Relaxed structures from a DFT study of cyclo[CHCHCHCHCHCHCHCH] adsorbed on Al/Cu-terminated η2-CuAl(001) (axes b < c < a)

They can include metastable forms and reference structures, such as a clean host or a free molecule. Learned potentials proposed many of the starting structures, and made any amorphous part.

A slab (Al60C8Cu55H8), relaxed in rev-vdW-DF2 with the first 80 atoms held:
131
Lattice="11.861 0 0 -5.7262 10.3872 0 0 0 27.5" pbc="T T F"
Al 3.222 1.439 6
Cu 5.719 1.651 6.026
Al -0.295 3.516 6
Cu 2.202 3.728 6.026
Al 8.048 5.594 6
Cu -1.315 5.806 6.026
Al 4.531 7.671 6
Cu 7.028 7.883 6.026
Al 1.013 9.749 6
Cu 3.511 9.961 6.026
Al 8.217 1.863 6.053
Al 4.699 3.94 6.053
Al 1.182 6.018 6.053
Al -2.335 8.095 6.053
Al 6.008 10.173 6.053
Cu 1.074 1.818 7.314
Cu 9.417 3.895 7.314
Cu 5.9 5.973 7.314
Cu 2.382 8.05 7.314
Cu -1.135 10.128 7.314
Cu 10.333 1.429 7.399
Cu 6.815 3.507 7.399
Cu 3.298 5.584 7.399
Cu -0.219 7.662 7.399
Cu -3.737 9.739 7.399
Al 5.745 1.694 8.638
Al 2.228 3.772 8.638
Al -1.29 5.849 8.638
Al 7.054 7.926 8.638
Al 3.536 10.004 8.638
Al 2.954 0.985 8.86
Al -0.563 3.063 8.86
Al 7.78 5.14 8.86
Al 4.263 7.217 8.86
Al 0.745 9.295 8.86
Al 0.163 0.276 9.083
Al 8.507 2.353 9.083
Al 4.989 4.431 9.083
Al 1.472 6.508 9.083
Al -2.046 8.586 9.083
Cu 7.436 0.541 10.321
Cu 3.919 2.618 10.321
Cu 0.401 4.696 10.321
Cu -3.116 6.773 10.321
Cu 5.227 8.851 10.321
Cu 4.834 0.152 10.406
Cu 1.317 2.229 10.406
Cu -2.201 4.307 10.406
Cu 6.143 6.384 10.406
Cu 2.625 8.462 10.406
Al 9.552 0.107 11.668
Cu 0.189 0.319 11.694
Al 2.686 0.531 11.72
Al 6.035 2.185 11.668
Cu 8.532 2.397 11.694
Al -0.832 2.608 11.72
Al 2.517 4.262 11.668
Cu 5.015 4.474 11.694
Al 7.512 4.686 11.72
Al -1 6.34 11.668
Cu 1.497 6.551 11.694
Al 3.995 6.763 11.72
Al -4.518 8.417 11.668
Cu -2.02 8.629 11.694
Al 0.477 8.841 11.72
Cu 7.404 0.486 12.982
Cu 3.886 2.564 12.982
Cu 0.369 4.641 12.982
Cu -3.148 6.718 12.982
Cu 5.195 8.796 12.982
Cu 4.802 0.097 13.067
Cu 1.284 2.175 13.067
Cu -2.233 4.252 13.067
Cu 6.111 6.33 13.067
Cu 2.593 8.407 13.067
Al 0.214 0.362 14.305
Al 8.557 2.44 14.305
Al 5.04 4.517 14.305
Al 1.523 6.595 14.305
Al -1.995 8.672 14.305
Al 2.27 3.837 14.528
Al -1.245 5.925 14.518
Al 7.089 7.995 14.527
Al 5.782 1.754 14.566
Al 3.57 10.062 14.564
Al 2.961 1.046 14.736
Al -0.548 3.112 14.73
Al 7.816 5.179 14.744
Al 4.315 7.257 14.745
Al 0.772 9.34 14.745
Cu -3.824 9.607 16.048
Cu 10.23 1.323 16.058
Cu 6.779 3.357 16.081
Cu 3.229 5.448 16.05
Cu -0.3 7.522 16.067
Cu 7.697 0.993 16.203
Cu 4.211 3.054 16.184
Cu 0.676 5.146 16.166
Cu -2.857 7.222 16.168
Cu 5.467 9.318 16.197
Al 0.591 1.008 17.082
Al 5.424 5.156 17.09
Al 1.938 7.276 17.065
Al -1.599 9.364 17.058
Cu 3.059 1.155 17.224
Cu -0.455 3.225 17.207
Cu 7.88 5.29 17.234
Al -1.546 5.408 17.235
Cu 4.359 7.401 17.243
Cu 0.841 9.456 17.229
Al 2.024 3.399 17.307
Al 6.827 7.555 17.305
Al 5.579 1.409 17.532
Al 8.877 2.932 17.489
Al 3.353 9.74 17.522
H 10.66 0.991 19.694
C 9.568 1.092 19.72
C 5.896 1.494 19.702
C 9.161 2.433 19.713
C 3.19 10.223 19.692
C 6.319 0.116 19.824
C 6.578 2.743 19.833
C 7.904 3.129 19.831
H 10.012 3.112 19.85
C 1.804 9.831 19.824
H 4.831 1.594 19.949
H 5.882 3.588 19.895
H 8.043 4.209 19.953
H 1.696 8.753 19.98
H 3.872 9.403 19.956
H -0.261 9.832 19.96

A slab (Al60C8Cu55H8), relaxed in rev-vdW-DF2 with the first 80 atoms held:
131
Lattice="11.861 0 0 -5.7262 10.3872 0 0 0 27.5" pbc="T T F"
Al 3.222 1.439 6
Cu 5.719 1.651 6.026
Al -0.295 3.516 6
Cu 2.202 3.728 6.026
Al 8.048 5.594 6
Cu -1.315 5.806 6.026
Al 4.531 7.671 6
Cu 7.028 7.883 6.026
Al 1.013 9.749 6
Cu 3.511 9.961 6.026
Al 8.217 1.863 6.053
Al 4.699 3.94 6.053
Al 1.182 6.018 6.053
Al -2.335 8.095 6.053
Al 6.008 10.173 6.053
Cu 1.074 1.818 7.314
Cu 9.417 3.895 7.314
Cu 5.9 5.973 7.314
Cu 2.382 8.05 7.314
Cu -1.135 10.128 7.314
Cu 10.333 1.429 7.399
Cu 6.815 3.507 7.399
Cu 3.298 5.584 7.399
Cu -0.219 7.662 7.399
Cu -3.737 9.739 7.399
Al 5.745 1.694 8.638
Al 2.228 3.772 8.638
Al -1.29 5.849 8.638
Al 7.054 7.926 8.638
Al 3.536 10.004 8.638
Al 2.954 0.985 8.86
Al -0.563 3.063 8.86
Al 7.78 5.14 8.86
Al 4.263 7.217 8.86
Al 0.745 9.295 8.86
Al 0.163 0.276 9.083
Al 8.507 2.353 9.083
Al 4.989 4.431 9.083
Al 1.472 6.508 9.083
Al -2.046 8.586 9.083
Cu 7.436 0.541 10.321
Cu 3.919 2.618 10.321
Cu 0.401 4.696 10.321
Cu -3.116 6.773 10.321
Cu 5.227 8.851 10.321
Cu 4.834 0.152 10.406
Cu 1.317 2.229 10.406
Cu -2.201 4.307 10.406
Cu 6.143 6.384 10.406
Cu 2.625 8.462 10.406
Al 9.552 0.107 11.668
Cu 0.189 0.319 11.694
Al 2.686 0.531 11.72
Al 6.035 2.185 11.668
Cu 8.532 2.397 11.694
Al -0.832 2.608 11.72
Al 2.517 4.262 11.668
Cu 5.015 4.474 11.694
Al 7.512 4.686 11.72
Al -1 6.34 11.668
Cu 1.497 6.551 11.694
Al 3.995 6.763 11.72
Al -4.518 8.417 11.668
Cu -2.02 8.629 11.694
Al 0.477 8.841 11.72
Cu 7.404 0.486 12.982
Cu 3.886 2.564 12.982
Cu 0.369 4.641 12.982
Cu -3.148 6.718 12.982
Cu 5.195 8.796 12.982
Cu 4.802 0.097 13.067
Cu 1.284 2.175 13.067
Cu -2.233 4.252 13.067
Cu 6.111 6.33 13.067
Cu 2.593 8.407 13.067
Al 0.214 0.362 14.305
Al 8.557 2.44 14.305
Al 5.04 4.517 14.305
Al 1.523 6.595 14.305
Al -1.995 8.672 14.305
Al -1.248 5.915 14.528
Al 7.098 8.003 14.518
Al 3.571 10.072 14.527
Al 5.779 1.753 14.563
Al 2.264 3.832 14.565
Al 2.981 1.03 14.746
Al -0.557 3.123 14.735
Al 7.796 5.189 14.73
Al 4.298 7.256 14.744
Al 0.797 9.335 14.745
Cu 10.245 1.297 16.048
Cu 6.712 3.4 16.058
Cu 3.261 5.435 16.081
Cu -0.289 7.526 16.05
Cu -3.818 9.6 16.067
Cu 7.676 1.008 16.198
Cu 4.178 3.07 16.201
Cu 0.692 5.132 16.183
Cu -2.842 7.223 16.166
Cu 5.486 9.3 16.168
Al 0.609 1.054 17.057
Al 8.934 3.086 17.083
Al 1.906 7.234 17.09
Al -1.58 9.354 17.065
Cu 3.049 1.147 17.231
Cu -0.46 3.233 17.223
Cu 7.888 5.303 17.207
Cu 4.363 7.367 17.234
Al 6.797 7.487 17.236
Cu 0.841 9.478 17.243
Al -1.494 5.477 17.308
Al 3.309 9.632 17.305
Al 5.56 1.431 17.519
Al 2.06 3.488 17.53
Al 5.36 5.01 17.488
C 5.383 1.913 19.689
H 7.131 3.063 19.69
C 6.04 3.166 19.716
C 2.369 3.581 19.699
C 5.637 4.51 19.709
C 3.996 1.525 19.817
C 2.787 2.202 19.818
C 3.055 4.827 19.833
C 4.382 5.209 19.833
H 6.49 5.185 19.847
H 1.303 3.685 19.944
H 2.362 5.675 19.898
H 3.884 0.448 19.973
H 6.062 1.091 19.953
H 1.93 1.534 19.951
H 4.525 6.288 19.957

A slab (Al60C8Cu55H8), relaxed in rev-vdW-DF2 with the first 80 atoms held:
131
Lattice="11.861 0 0 -5.7262 10.3872 0 0 0 27.5" pbc="T T F"
Al 3.222 1.439 6
Cu 5.719 1.651 6.026
Al -0.295 3.516 6
Cu 2.202 3.728 6.026
Al 8.048 5.594 6
Cu -1.315 5.806 6.026
Al 4.531 7.671 6
Cu 7.028 7.883 6.026
Al 1.013 9.749 6
Cu 3.511 9.961 6.026
Al 8.217 1.863 6.053
Al 4.699 3.94 6.053
Al 1.182 6.018 6.053
Al -2.335 8.095 6.053
Al 6.008 10.173 6.053
Cu 1.074 1.818 7.314
Cu 9.417 3.895 7.314
Cu 5.9 5.973 7.314
Cu 2.382 8.05 7.314
Cu -1.135 10.128 7.314
Cu 10.333 1.429 7.399
Cu 6.815 3.507 7.399
Cu 3.298 5.584 7.399
Cu -0.219 7.662 7.399
Cu -3.737 9.739 7.399
Al 5.745 1.694 8.638
Al 2.228 3.772 8.638
Al -1.29 5.849 8.638
Al 7.054 7.926 8.638
Al 3.536 10.004 8.638
Al 2.954 0.985 8.86
Al -0.563 3.063 8.86
Al 7.78 5.14 8.86
Al 4.263 7.217 8.86
Al 0.745 9.295 8.86
Al 0.163 0.276 9.083
Al 8.507 2.353 9.083
Al 4.989 4.431 9.083
Al 1.472 6.508 9.083
Al -2.046 8.586 9.083
Cu 7.436 0.541 10.321
Cu 3.919 2.618 10.321
Cu 0.401 4.696 10.321
Cu -3.116 6.773 10.321
Cu 5.227 8.851 10.321
Cu 4.834 0.152 10.406
Cu 1.317 2.229 10.406
Cu -2.201 4.307 10.406
Cu 6.143 6.384 10.406
Cu 2.625 8.462 10.406
Al 9.552 0.107 11.668
Cu 0.189 0.319 11.694
Al 2.686 0.531 11.72
Al 6.035 2.185 11.668
Cu 8.532 2.397 11.694
Al -0.832 2.608 11.72
Al 2.517 4.262 11.668
Cu 5.015 4.474 11.694
Al 7.512 4.686 11.72
Al -1 6.34 11.668
Cu 1.497 6.551 11.694
Al 3.995 6.763 11.72
Al -4.518 8.417 11.668
Cu -2.02 8.629 11.694
Al 0.477 8.841 11.72
Cu 7.404 0.486 12.982
Cu 3.886 2.564 12.982
Cu 0.369 4.641 12.982
Cu -3.148 6.718 12.982
Cu 5.195 8.796 12.982
Cu 4.802 0.097 13.067
Cu 1.284 2.175 13.067
Cu -2.233 4.252 13.067
Cu 6.111 6.33 13.067
Cu 2.593 8.407 13.067
Al 0.214 0.362 14.305
Al 8.557 2.44 14.305
Al 5.04 4.517 14.305
Al 1.523 6.595 14.305
Al -1.995 8.672 14.305
Al 2.271 3.841 14.531
Al -1.251 5.916 14.534
Al 7.093 8.001 14.534
Al 5.751 1.732 14.58
Al 3.575 10.036 14.569
Al 2.95 1.047 14.744
Al -0.538 3.112 14.748
Al 7.814 5.191 14.737
Al 4.318 7.244 14.741
Al 0.758 9.311 14.692
Cu 6.754 3.375 16.018
Cu 7.679 0.949 16.075
Cu 10.23 1.31 16.053
Cu 3.205 5.457 16.067
Cu -0.309 7.525 16.068
Cu -3.805 9.602 16.073
Cu 4.207 3.056 16.198
Cu 0.649 5.138 16.189
Cu -2.855 7.213 16.19
Cu 5.47 9.319 16.201
Al 0.591 1.001 17.096
Al 5.41 5.157 17.091
Al 1.921 7.298 17.089
Al -1.579 9.364 17.119
Cu 3.083 1.161 17.241
Cu 7.859 5.271 17.236
Cu 4.346 7.412 17.232
Cu 0.844 9.481 17.156
Cu -0.511 3.2 17.253
Al 1.998 3.388 17.3
Al -1.572 5.385 17.276
Al 6.818 7.549 17.304
Al 8.784 2.87 17.398
Al 5.654 1.436 17.567
Al 3.342 9.776 17.552
C 6.345 2.059 19.507
C 7.792 2.283 19.513
C 9.104 0.02 19.622
C 8.904 1.449 19.602
H 5.828 3.028 19.57
H 9.851 2.001 19.664
H 8.042 3.346 19.657
H 4.432 10.168 19.826
C 2.512 9.343 20.102
C 5.568 1.033 20.18
H 3.058 8.394 20.162
H 4.531 1.355 20.331
C 1.194 9.235 20.476
C 0.076 10.121 20.56
H 0.936 8.222 20.803
H -0.807 9.637 20.99

A slab (Al60C8Cu55H8), relaxed in rev-vdW-DF2 with the first 80 atoms held:
131
Lattice="11.861 0 0 -5.7262 10.3872 0 0 0 27.5" pbc="T T F"
Al 3.222 1.439 6
Cu 5.719 1.651 6.026
Al -0.295 3.516 6
Cu 2.202 3.728 6.026
Al 8.048 5.594 6
Cu -1.315 5.806 6.026
Al 4.531 7.671 6
Cu 7.028 7.883 6.026
Al 1.013 9.749 6
Cu 3.511 9.961 6.026
Al 8.217 1.863 6.053
Al 4.699 3.94 6.053
Al 1.182 6.018 6.053
Al -2.335 8.095 6.053
Al 6.008 10.173 6.053
Cu 1.074 1.818 7.314
Cu 9.417 3.895 7.314
Cu 5.9 5.973 7.314
Cu 2.382 8.05 7.314
Cu -1.135 10.128 7.314
Cu 10.333 1.429 7.399
Cu 6.815 3.507 7.399
Cu 3.298 5.584 7.399
Cu -0.219 7.662 7.399
Cu -3.737 9.739 7.399
Al 5.745 1.694 8.638
Al 2.228 3.772 8.638
Al -1.29 5.849 8.638
Al 7.054 7.926 8.638
Al 3.536 10.004 8.638
Al 2.954 0.985 8.86
Al -0.563 3.063 8.86
Al 7.78 5.14 8.86
Al 4.263 7.217 8.86
Al 0.745 9.295 8.86
Al 0.163 0.276 9.083
Al 8.507 2.353 9.083
Al 4.989 4.431 9.083
Al 1.472 6.508 9.083
Al -2.046 8.586 9.083
Cu 7.436 0.541 10.321
Cu 3.919 2.618 10.321
Cu 0.401 4.696 10.321
Cu -3.116 6.773 10.321
Cu 5.227 8.851 10.321
Cu 4.834 0.152 10.406
Cu 1.317 2.229 10.406
Cu -2.201 4.307 10.406
Cu 6.143 6.384 10.406
Cu 2.625 8.462 10.406
Al 9.552 0.107 11.668
Cu 0.189 0.319 11.694
Al 2.686 0.531 11.72
Al 6.035 2.185 11.668
Cu 8.532 2.397 11.694
Al -0.832 2.608 11.72
Al 2.517 4.262 11.668
Cu 5.015 4.474 11.694
Al 7.512 4.686 11.72
Al -1 6.34 11.668
Cu 1.497 6.551 11.694
Al 3.995 6.763 11.72
Al -4.518 8.417 11.668
Cu -2.02 8.629 11.694
Al 0.477 8.841 11.72
Cu 7.404 0.486 12.982
Cu 3.886 2.564 12.982
Cu 0.369 4.641 12.982
Cu -3.148 6.718 12.982
Cu 5.195 8.796 12.982
Cu 4.802 0.097 13.067
Cu 1.284 2.175 13.067
Cu -2.233 4.252 13.067
Cu 6.111 6.33 13.067
Cu 2.593 8.407 13.067
Al 0.214 0.362 14.305
Al 8.557 2.44 14.305
Al 5.04 4.517 14.305
Al 1.523 6.595 14.305
Al -1.995 8.672 14.305
Al 2.273 3.841 14.532
Al -1.251 5.916 14.534
Al 7.093 8.001 14.533
Al 5.752 1.733 14.579
Al 3.573 10.033 14.573
Al 2.95 1.047 14.744
Al -0.537 3.113 14.746
Al 7.814 5.19 14.739
Al 4.318 7.243 14.741
Al 0.757 9.311 14.689
Cu 10.235 1.31 16.045
Cu 6.755 3.373 16.024
Cu 7.681 0.95 16.077
Cu 3.206 5.457 16.069
Cu -0.305 7.523 16.068
Cu -3.803 9.601 16.073
Cu 4.209 3.056 16.2
Cu 0.652 5.138 16.189
Cu -2.852 7.212 16.19
Cu 5.471 9.318 16.2
Al 0.593 0.999 17.095
Al 5.412 5.157 17.093
Al 1.922 7.298 17.098
Al -1.575 9.363 17.115
Cu 3.086 1.159 17.241
Cu -0.505 3.199 17.25
Cu 7.862 5.268 17.239
Cu 4.348 7.412 17.233
Cu 0.85 9.48 17.151
Al 2.002 3.386 17.301
Al -1.568 5.384 17.276
Al 6.821 7.547 17.304
Al 8.791 2.865 17.395
Al 5.655 1.432 17.569
Al 3.346 9.781 17.559
C 6.32 2.008 19.531
C 7.754 2.289 19.531
C 9.165 0.081 19.602
C 8.901 1.504 19.587
H 5.762 2.951 19.626
H 9.824 2.096 19.653
H 7.962 3.363 19.651
H 4.508 10.281 19.778
C 2.64 9.374 20.131
C 5.592 0.929 20.175
H 3.237 8.458 20.213
H 4.536 1.192 20.313
C 1.329 9.205 20.507
C 0.163 10.031 20.556
H 1.125 8.189 20.861
H -0.7 9.501 20.971
